## monoclinic HfO2 (P21/c), Nb on Hf's site next to interstitial O, charge -1
r2SCAN results
remark: such values missed their lab check
O 1s binding-energy shift from the defect-free crystal in the initial-state approximation (average of 3 atoms 4.1 Å from the defect center): -0.33 eV
O 1s initial-state CLS (binding-energy scale, perfect-crystal reference) of one atom at a distance of 5.0 Å from the defect centre: -0.40 eV